{"formula": "monoclinic HfO2", "sg": "P2_1/c, #14", "case": "Lu-Cu pair (Lu_Hf–Cu_i), charge +1, spin 1/2, about C1 symmetry, nucleus: Hf with 7 O at 2.05 to 2.20 Å and 1 Cu at 2.55 Å, 2.55 Å from the atom with the most spin", "xc": "DD-PBE0 on HSE06 geometries", "net spin on the atom (in its Voronoi cell) [electrons]": -0.005}